Simulation summary

Formula & Symmetry & Theory & Volume [Å³/atom] \\
\hline
FeCoNiCuSr2N4 & P2 & r2SCAN & 14 \\
Cu2O6Se & C2/c & r2SCAN+rVV10 & 12 \\
YSr2PSe6 & P-1 & r2SCAN & 30 \\
InGa2AlO6 & R3 & r2SCAN+rVV10 & 10 \\